Calculations on 8H-ZnS [P63mc] ((11-20)-plane biaxial strain: +1.6%) with DD-RSH-CAM yield a calculated E_gap of 3.9 eV. In experiments on unstrained ZnS (8H, P63mc), the band gap is 3.83 eV.
With TM, we obtain for Bi4P2S3 [P-3m1] an electron band mass of 0.15 m_0.
Calculations on HfV2O4 [Imma] with HSE06+BSE yield an exciton binding energy (lowest direct state) of 1.026 eV.
With MS-PBEl, we obtain for KLiCdO2 [P3m1] an electron band mass of 0.33 m_0.
Calculations on Al4TeS3 [Cm] with r²SCAN+D3(BJ)-ATM yield a mean electronic dielectric constant ε_∞ of 5.551 and an orientationally averaged refractive index in the long-wavelength limit of 2.356.
Calculations on ScSb2Se2S2Br [C2/m] with SevenNet-0+D3(BJ) (machine-learned potential) yield a mean atomic volume of 24 Å3/atom.
With hybrid DFT (HSE06), we obtain for Be2Si2P3Bi [C2] a mean distance between the bismuth site and the 4 closest atoms of 2.511 Å.
With rVV10, we obtain for ZnPSeS2 [P-1] an electron band mass of 0.22 m_0.
Calculations on B2NP [P3m1] ((11-20)-plane biaxial strain: +1.5%) with WC yield a calculated minimum direct energy gap of 0.623 eV.
Calculations on MgCuPd2 [P4/mmm] (lattice fixed to that of MgPtPd2) with DFT (r2SCAN) yield a min. optical phonon freq. at Γ (imag. as negative) of 110.9 cm-1.
With PBEsol+DMFT, we obtain for Co2IrZn [P4/mmm] a largest screened d-shell local moment in the paramagnetic phase of 1.272 μ_B, a largest instantaneous d-shell magnetic moment of 1.750 μ_B and a quasiparticle mass renormalization of 3.538.
Calculations on LaRu2Ga2 [I4/mmm] with DFT (PBEsol) yield a mean atomic volume of 18 Å3/atom.
With vdW-DF-cx, we obtain for LiHfIrSi [F-43m] a calculated minimum direct energy gap of 2.311 eV.
With DFT (PBEsol), we obtain for Mg3TaN3 [Cmcm] ((100)-plane biaxial strain: -1%) a mean atomic volume of 13 Å3/atom.
Calculations on Ca2Zn4Si3Ge [Amm2] with DFT (r2SCAN) yield a volumetric mass density of 4.551 g/cc, a nearest-neighbor distance averaged over all atoms of 2.585 Å, a length of lattice vector a of 5.961 Å, a cell parameter along the b axis of 5.963 Å, a lattice constant c of 10.23 Å and an average distance from Si to its 5 nearest neighbors of 2.474 Å.
With DFT (PBEsol), we obtain for ZnNiO2 [Pmmm] a magnetic moment of 0.0 μ_B/atom.
With hybrid DFT (HSE06), we obtain for MgZn2Se3 [P-3m1] a calculated E_gap of 0.6 eV.
With DFT (PBEsol), we obtain for MgBeHg2S4 [I-42m] (remark: without LO-TO splitting) a top zone-centre optical mode of 500 cm-1.
Calculations on HfIr3 [Pm-3m] (+0.75% shear deformation between [001] and [110]) with hybrid DFT (HSE06) yield a mean density of states in a window of roughly ±0.2 eV centred on E_F of 0.482 states/eV per atom, a mean Fermi velocity ⟨v_F⟩ of 6.156 10⁵ m/s, a strain energy of 0.634 meV per atom and a shear component of the stress tensor of 1.767 GPa.
With DFT (PBEsol), we obtain for PtSiS [Pca21] a calculated E_gap of 1.2 eV.
Calculations on La2CdCuSi2 [P-6m2] with DFT-LDA yield a mean atomic volume of 22 Å3/atom.
Calculations on RbMgRhH6 [F-43m] with DFT (r2SCAN) (remark: doubtful: two programs disagree under PBEsol) yield a min. optical phonon freq. at Γ (imag. as negative) of -223.5 cm-1.
Calculations on MoMn2Al [Fm-3m] (-4.5% biaxial strain in the (001) plane) with LDA (VWN) yield a mean density of states in a window of roughly ±0.2 eV centred on E_F of 1.139 states/eV per atom, a mean Fermi velocity ⟨v_F⟩ of 2.137 10⁵ m/s, a spin polarization near E_F of -36.73 % and a maximum atom-resolved spin moment of 0.971 μ_B.
Calculations on SnGe4C [I-4m2] ((001)-plane biaxial strain: +0.75%) with PET-OMAD-S (machine-learned potential) yield a mean atomic volume of 20 Å3/atom.